DFT results

## Co4PdNi (Amm2), (010) surface, 7.6 Å film
HSE06 results
work function: 4.26 eV

## orthorhombic Cd2SnO4, rhenium-on-tin substitution, 1 in 4
HSE06 results
calculated largest gap near E_F: 1.049 eV
calculated HOMO-LUMO gap: 0.332 eV
total magnetization of the cell: 3 Bohr magnetons

## RbRuF6, (11-20) film, about 8 Å thick
r²SCAN results
calculated electronic band gap: 2.14 eV

## intermetallic Ti3Co5 (Cmmm), Sc incorporated on the Ti sublattice (ScTi) (10-fold site), 1-in-12 replacement
r²SCAN results
remark: doubtful: the cell isn't fully relaxed
density of states N(E) averaged over approximately E_F ± 0.4 eV: 0.624 states/eV per atom
spin polarization ratio near the Fermi energy: 11.35 %
total magnetization of the cell: 19.59 Bohr magnetons
largest local magnetic moment (spin contribution): 1.904 Bohr magnetons